hybrid DFT (HSE06) run on oxygen interstitial (O_i) in the vicinity of the SiO2–4H-SiC(1-100) interface, d = 1.8 Å into 4H-SiC (interface 2), q = +2: 1 C + 1 Si bonded, q = -2: 3 Si bonded (remark: one site in one model) finished: total spin moment in charge state -1 = 1 Bohr magnetons, d_min of the O atom (bond to Si, q = -1) = 1.571 Å, partial charge of the oxygen atom from intrinsic atomic orbitals, charge state -1 = -0.92 e, peak single-atom spin from Hirshfeld population analysis, on C, in the -1 charge state = 0.62 Bohr magnetons